Simulation summary

Na4HgTl3 (space group No. 115); r2SCAN; position of the reflectivity dip: 440 nm; reflectance at the dip: 61 %
Hf3Au4Ge2 (space group No. 189); r2SCAN; position of the reflectivity dip: 600 nm; reflectance at the dip: 45 %